Simulation summary

Ni8B3C (space group P422)
functional: PBEsol
formation energy: -0.16 eV/atom